Computed values

With HSEsol, we obtain for BiSbAs2 (space group R3m) (+0.5% uniaxial strain along [1-100]) an average DOS within approximately ±0.2 eV of the Fermi level of 0.099 states/eV per atom. With LAK, we obtain for BNi₂ (space group I4/mcm) ((001) in-plane biaxial strain of -2%) an average DOS within approximately ±0.2 eV of the Fermi level of 0.534 states/eV per atom. Calculations on CoO₂Pt (space group R3̄m) ((0001) in-plane biaxial strain of -1.2%) with HSE06 yield an average DOS within approximately ±0.2 eV of the Fermi level of 0.057 states/eV per atom, a strain-induced change in total energy of 4.877 meV atom⁻¹ and a mean in-plane stress σ∥ (positive = tensile) of -6.501 GPa. Calculations on AuPdZr₄ (space group P4/mmm) with SOGGA yield an average DOS within approximately ±0.2 eV of the Fermi level of 0.531 states/eV per atom. With HSE03, we obtain for GePb₅Sn₂ (space group Cmm2) an average DOS within approximately ±0.2 eV of the Fermi level of 0.163 states/eV per atom. Calculations on Cu₃PSe₄ (space group P4̄3m) ((001) in-plane biaxial strain of -0.5%) with SCAN yield an average DOS within approximately ±0.2 eV of the Fermi level of 0.302 states/eV per atom. With r2SCAN, we obtain for Ge₃Mo₂ (space group I4/mmm) an average DOS within approximately ±0.2 eV of the Fermi level of 0.580 states/eV per atom, a polarization-averaged intraband plasma energy of 4.740 eV, an intraband plasma energy for polarisation parallel to the basal plane of 4.636 eV, a c-axis Drude plasma frequency of 4.943 eV, an orientationally averaged ρλ figure of merit of 11.66 10⁻¹⁶ Ω m² and a ρλ perpendicular to the c-axis of 10.58 10⁻¹⁶ Ω m². With PBEsol, we obtain for CSi3 (space group P-6m2) (+2.25% biaxial strain in the (0001) plane, other dimensions held) an average DOS within approximately ±0.2 eV of the Fermi level of 0.178 states/eV per atom, a strain-induced change in total energy of 8.279 meV atom⁻¹ and a mean in-plane stress σ∥ (positive = tensile) of 4.052 GPa. With PBEsol+SOC, we obtain for VS2 (space group R3m) (-2.4% uniaxial strain along [1-100]) an average DOS within approximately ±0.2 eV of the Fermi level of 0.624 states/eV per atom, a maximum spin magnetic moment on a single atom of 0.641 μB and a maximum on-site orbital magnetic moment (absolute value) of 0.001 μB. Calculations on As₂B₃InSb₂ (space group P4̄m2) with PBEsol yield an average DOS within approximately ±0.2 eV of the Fermi level of 0.054 states/eV per atom, a VRH shear modulus G of 59.60 GPa, a Hill Young's modulus EH of 147.2 GPa, a stiffness matrix element C11 of 178.3 GPa, a stiffness matrix element C12 of 33.10 GPa and a stiffness matrix element C13 of 60.58 GPa. Calculations on Al₄Ge₂LaNi (space group R3̄m) ((0001) in-plane biaxial strain of +2%) with v2-sregTM yield an average DOS within approximately ±0.2 eV of the Fermi level of 0.240 states/eV per atom. With r2SCAN+SOC, we obtain for Pt₃Ru₂ (space group R3̄m) an average DOS within approximately ±0.2 eV of the Fermi level of 0.999 states/eV per atom. With HSE06, we obtain for SiZn₄ (space group Im3̄m) (same cell size and shape as Au₄Si) an average DOS within approximately ±0.2 eV of the Fermi level of 0.285 states/eV per atom. Calculations on AgCuSnY₂ (space group Amm2) (at 4 GPa) with HSE06 yield an average DOS within approximately ±0.2 eV of the Fermi level of 0.537 states/eV per atom. With LDA, we obtain for CrNbRuTa (space group P4mm) an average DOS within approximately ±0.2 eV of the Fermi level of 0.454 states/eV per atom and a Fermi velocity averaged over the Fermi surface of 3.566 10⁵ m/s. Calculations on Ag₅Ni (space group Cmmm) ((001) in-plane biaxial strain of +1.5%) with HSE06 yield an average DOS within approximately ±0.2 eV of the Fermi level of 0.285 states/eV per atom, a strain-induced change in total energy of 1.532 meV atom⁻¹ and a mean in-plane stress σ∥ (positive = tensile) of 0.947 GPa. With TASK, we obtain for InPbTe (space group R-3m) (on the lattice of InGeTe) an average DOS within approximately ±0.2 eV of the Fermi level of 0.152 states/eV per atom. Calculations on CaCu₂ScSi₂ (space group P3̄m1) (same cell size and shape as CaScCu₂Ga₂) with r2SCAN yield an average DOS within approximately ±0.2 eV of the Fermi level of 0.304 states/eV per atom, a polarization-averaged intraband plasma energy of 3.243 eV, an intraband plasma energy for polarisation parallel to the basal plane of 3.763 eV, a c-axis Drude plasma frequency of 1.796 eV, an orientationally averaged ρλ figure of merit of 26.05 10⁻¹⁶ Ω m² and a ρλ perpendicular to the c-axis of 20.03 10⁻¹⁶ Ω m². Calculations on Co₃NPt (space group Pm3̄m) with LDA yield an average DOS within approximately ±0.2 eV of the Fermi level of 1.056 states/eV per atom, a spin polarisation in the vicinity of the Fermi level of -68.83 % and a maximum spin magnetic moment on a single atom of 1.473 μB. Calculations on La2Pd2Si (space group Immm) with WC (remark: doubtful: the average over energy may be far from the value at the Fermi level itself, and can even change the other way) yield an average DOS within approximately ±0.2 eV of the Fermi level of 0.462 states/eV per atom. Calculations on MoO₆RbSe (space group P312) (ε_[112̄0] = +2%, uniaxial) with HSE06 (remark: doubtful: the k-mesh, or the interpolation on it, may be too coarse) yield an average DOS within approximately ±0.2 eV of the Fermi level of 0.153 states/eV per atom. Calculations on CaLaPt₂Zn₂ (space group P3̄m1) (same cell size and shape as SrLaPt₂Zn₂) with PBEsol+U (remark: doubtful) yield an average DOS within approximately ±0.2 eV of the Fermi level of 0.603 states/eV per atom. Calculations on Re₃Se₄Te₂ (space group P3̄m1) with rVV10 yield an average DOS within approximately ±0.2 eV of the Fermi level of 1.019 states/eV per atom. With PBEsol, we obtain for AgCu (space group Pm-3m) (on the lattice of PdCu) an average DOS within approximately ±0.2 eV of the Fermi level of 0.269 states/eV per atom, a Fermi velocity averaged over the Fermi surface of 13.02 10⁵ m/s, a polarization-averaged intraband plasma energy of 9.399 eV and an orientationally averaged ρλ figure of merit of 7.015 10⁻¹⁶ Ω m². Calculations on C₃GeSi₄ (space group P4̄3m) (at 8 GPa) with TASK yield an average DOS within approximately ±0.2 eV of the Fermi level of 0.122 states/eV per atom. With WC, we obtain for Ir₄LaY (space group F4̄3m) (remark: doubtful: the average over energy may be far from the value at the Fermi level itself, and can even change the other way) an average DOS within approximately ±0.2 eV of the Fermi level of 0.643 states/eV per atom. With r2SCAN-L, we obtain for Cu₂Mo (space group Fd3̄m) (same cell size and shape as MoNi₂) an average DOS within approximately ±0.2 eV of the Fermi level of 0.813 states/eV per atom. With LDA, we obtain for CaGeRu₃Sn (space group P6̄m2) an average DOS within approximately ±0.2 eV of the Fermi level of 1.366 states/eV per atom and a maximum spin magnetic moment on a single atom of 0.004 μB. Calculations on Au₅Y (space group P6/mmm) (same cell size and shape as YZn₅) with r2SCAN yield an average DOS within approximately ±0.2 eV of the Fermi level of 0.551 states/eV per atom, a polarization-averaged intraband plasma energy of 6.234 eV, an intraband plasma energy for polarisation parallel to the basal plane of 5.403 eV, a c-axis Drude plasma frequency of 7.629 eV, an orientationally averaged ρλ figure of merit of 9.228 10⁻¹⁶ Ω m² and a ρλ perpendicular to the c-axis of 9.821 10⁻¹⁶ Ω m². With vdW-DF-C09, we obtain for Ti₃W (space group Immm) an average DOS within approximately ±0.2 eV of the Fermi level of 1.462 states/eV per atom and a Fermi velocity averaged over the Fermi surface of 2.696 10⁵ m/s. Calculations on CGe₃Pb₄ (space group P4̄m2) (+3% equibiaxial strain in (001), other strain components zero) with HSE06 yield an average DOS within approximately ±0.2 eV of the Fermi level of 0.244 states/eV per atom, a strain-induced change in total energy of 16.62 meV atom⁻¹ and a mean in-plane stress σ∥ (positive = tensile) of 2.917 GPa. Calculations on CoPt₈ (space group I4/mmm) with PBEsol (remark: doubtful: two programs disagree under PBEsol) yield an average DOS within approximately ±0.2 eV of the Fermi level of 1.370 states/eV per atom.